Simulation summary

With one-shot HSE06 on r²SCAN+rVV10 orbitals and geometries, we obtain for a slab model of the orthorhombic Pca21 HfO2 (110) surface (free-standing, 8 cation layers) (polar along c, peroxide formed by adding 1 O to each face of the 36 Å² cell) (remark: not checked against measurements) a ΔIP vs. bare film (bulk VBM reference, mean of both surfaces) of 1.20 eV.